Calculated properties

yttrium trialuminide (Pm3̄m), keeping the YPt₃ lattice
functional: r2SCAN+rVV10
calculated band gap: 0.00 eV

AlBP₂ (P3m1)
functional: PBE+D3
calculated band gap: 0.54 eV